DFT results

At the PBEsol on HSE06 bands with spin–orbit coupling level, AlB$_{2}$N$_{3}$ (I$\bar{4}$m2, No. 119) (+1.6% isotropic strain within the (001) plane) (remark: doubtful) shows a mobility of electrons along the normal to the strained plane at T = 300 K of 436.6 cm2/V·s.
Measurements on unstrained ZnS (2H, P63mc) find a band gap of 3.91 eV (2 K, gap at Gamma). At the HSE06@PBE level, 2H-zinc sulfide (-0.5% uniaxial strain parallel to [0001]) shows a theoretical electronic band gap of 3.52 eV.